Simulation summary

We ran GGA-PBE on ordered Ga0.5Al0.5Sb (Cm) and found that its density of states within about 0.2 eV of the Fermi level is 0.401 states/eV per atom.

When yttrium orthoaluminate (R-3c) is calculated with LDA (remark: without LO-TO splitting), the top optical phonon is 782 cm-1.

We ran optB88-vdW on PtSSe (P63mc) and found that its volume is 20.3 Å³/atom.

We ran SevenNet-0 (machine-learned potential) on manganese germanium nitride (P3m1) (remark: not the ground state) and found that its volume is 12.2 Å³/atom.

When Bi3Sb5 (R3m) (+1.5% biaxial strain in the (0001) plane) is calculated with r2SCAN+D4 (remark: doubtful: the gap is so narrow that the bands may be crossed or inverted), the calculated band gap is 0.13 eV.

We ran GGA-PBEsol on ordered Cd0.5Zn0.5Se (P3m1) (remark: without LO-TO splitting) and found that its top optical phonon is 210 cm-1.

We ran HSE on Ga2In2SSe3 (P3m1) (-3% uniaxial strain along [11-20], other dimensions held) (remark: doubtful: it includes the strain energy of another functional's geometry) and found that its energy relative to the unstrained cell is 12.71 meV/atom.

We ran HSE06@PBE on As2CaMg2 (P-3m1) and found that its calculated band gap is 1.94 eV.